We ran LDA+U on tetragonal beryllium zinc telluride (BeZnTe2) [P-4m2] (uniaxial strain ∥ [110]: +0.8%) and found that its theoretical direct band gap is 1.950 eV.
When rhombohedral scandium aluminum oxide (ScAlO3) [R3c] is calculated with CAM-B3LYP+SOC, the theoretical direct band gap is 10.10 eV.
We ran DFT-HSE06 on In3Ga3Sb2P4 [Cm] and found that its theoretical direct band gap is 0.733 eV.
When NaKS [P4/nmm] is calculated with DFT-HSE06, the theoretical direct band gap is 2.879 eV.
We ran DFT-PBEsol on tetragonal Li2GaBS4 [I-4] (in the Li2ScBS4 lattice) and found that its theoretical direct band gap is 3.324 eV.
We ran B3PW91 on Ga4PAsSb2 [Pmm2] and found that its theoretical direct band gap is 1.036 eV.
When hexagonal tin zinc selenide (SnZnSe2) [P63mc] is calculated with PBE0, the theoretical direct band gap is 2.153 eV.
When monoclinic Cd4MgZnSe5Te [Cm] (ε_biax = -2% in the (001) plane) is calculated with r²SCAN0+SOC, the theoretical direct band gap is 2.427 eV, the energy difference ΔE with respect to the unstrained lattice is 5.017 meV/atom and the ⟨σ∥⟩ (tension positive) is -1.451 GPa.
We ran DFT-HSE06 on tetragonal cadmium silver aluminum telluride (Cd2AgAlTe4) [I-42m] (in the Mg2AgAlTe4 lattice) and found that its theoretical direct band gap is 1.842 eV.
When rhombohedral KBrCl2 [R-3m] (strained +3% in shear between [1-100] and [0001]) is calculated with PBEsol0, the theoretical direct band gap is 4.843 eV, the energy difference ΔE with respect to the unstrained lattice is 0.043 meV/atom and the shearing stress (τ) is 0.012 GPa.
Measurements on unstrained SiC (cubic, F-43m) find a smallest direct gap of 6.0 eV (300 K). We ran DFT-HSE06 on moissanite-6H (SiC) (ε_biax = +0.5% in the (10-10) plane) and found that its theoretical direct band gap is 4.140 eV.
We ran HSEsol on rhombohedral indium aluminum antimonide (In5AlSb6) [R3] and found that its theoretical direct band gap is 0.467 eV.
We ran SOGGA on rhombohedral rubidium iridium sulfide (RbIrS2) [R-3m] and found that its theoretical direct band gap is 1.342 eV.
Experimentally, HfO2 (phase not stated) has a smallest direct gap of 5.9 eV. We ran DD-r²SCANH on HfO2 [P-3m1] and found that its theoretical direct band gap is 7.786 eV.
We ran DFT-r2SCAN on trigonal cadmium mercury sulfide (Cd5HgS6) [P31m] (in the Cd5HgSe6 lattice) and found that its theoretical direct band gap is 0.988 eV.
When tetragonal RbHS [I4/m] is calculated with DFT-HSE06, the theoretical direct band gap is 4.374 eV.